Simulation summary

compound	symmetry	case	functional	calculated energy gap [eV]
Mo1 Nb2 V1	P4/mmm	-	r²SCAN	0.00
Sc4GeTe3	Cmmm	Immm order with 42% unlike pairs	r²SCAN-L	0.00
Al4 Pd5 Y1	P4/mmm	-	PBEsol	0.00
C8H4N2	P2_1/c	pressure: 1.5 GPa	optB88-vdW	3.14
Au1 Fe1 Pd4	Pmmm	↑↓↑↓ spin order	HISS	0.00
Ge3S2Te4	P3m1	+0.5% biaxial strain in the (0001) plane	r²SCAN+rVV10	0.00
Hf1 Ru5 Si4	P4/mmm	-	HSE06	0.00
C1 Cd1 Hf1 Nb1	P2/m	-	HSE06	0.00